When the N_{i} defect in baddeleyite-type HfO2 (charge +2, spin 1/2, about C1 symmetry, nucleus: Hf with 7 O at 2.03 to 2.26 Å and 1 N at 2.93 Å, 2.93 Å from the atom with the most spin) is calculated with HSE06 hybrid DFT (remark: the isotropic part lacks core polarization), the hafnium-177 hyperfine interaction tensor eigenvalue closest to zero is 19.1 MHz, the hafnium-177 hyperfine interaction tensor eigenvalue with the middle absolute value is 19.4 MHz and the hafnium-177 hyperfine interaction tensor eigenvalue farthest from zero is 24.1 MHz.